We ran ωB97M(2)//PBE0-D3(BJ) on gaseous PtO and found that its energy of the broken-symmetry singlet relative to the triplet is 30.5 kJ/mol.
We ran ωB97M-V//ωB97X-D3(BJ) on gaseous GeH(py) (name: hydrido(pyridine)germanium) (remark: not checked against measurements; spin-contaminated) and found that its adiabatic electron affinity (EA_a) is 0.69 eV.
We ran r2SCAN on ZrO$_{2}$:Ba (Pca2₁, 3.12% cation-site substitution, 1.56% of O sites vacant for charge balance) (zero external stress, one special quasi-random Zr$_{31}$BaO$_{63}$ cell, domain-wall-free switching with interchange of the spacer and polar layers) (remark: the same calculation in r2SCAN+rVV10 missed its lab check; real films switch at far lower fields) and found that its theoretical intrinsic coercivity from the steepest slope of the polarization-reversal path, forward is 9.0 MV/cm and its intrinsic coercive field for backward switching, from the steepest slope of the energy path is 7.3 MV/cm.
We ran transition-state theory on ωB97M-V//r2SCAN+rVV10 on the reaction N2(g) → N2* (addition to dangling bonds; one N atom bonds to each site) at an atom of a step's edge and a top atom bonded to it (bare Si and bare C) on 4H-SiC(000-1) with bilayer-height steps and H termination away from the reaction site (2.62 nm² slab cell) (remark: r2SCAN+rVV10 missed its lab check on barriers) and found that its common logarithm of the barrier-crossing frequency per free site, in s⁻¹, from the gas at 1 Torr and 1100 °C is -3.2, its common logarithm of the barrier-crossing frequency per free site, in s⁻¹, from the gas at 1 Torr and 1350 °C is -2.3 and its common logarithm of the barrier-crossing frequency per free site, in s⁻¹, from the gas at 1 Torr and 1600 °C is -1.7.